Simulation summary

Crystal & Case & Functional & Remark & Mean bond length of O bound to 3 cations (at the surface) [Å] & Mean Bader charge of O bound to 3 cations (at the surface) [e] & Mean bond length of peroxide O bound to 1 cation (at the surface) [Å] & Mean Bader charge of peroxide O bound to 1 cation (at the surface) [e] & Mean bond length of peroxide O bound to 2 cations (at the surface) [Å] & Mean Bader charge of peroxide O bound to 2 cations (at the surface) [e] \\
\hline
a free-standing (110) film of 8 cation layers cut from polar orthorhombic (Pca21) Hf0.5Zr0.5O2 & polar axis c, Hf and Zr in alternate planes, with 1 × (O added as a peroxide) on each face per 37 Å² cell & r2SCAN+rVV10 & not checked against measurements & 2.10 & -1.30 & 2.07 & -0.62 & 2.26 & -0.73 \\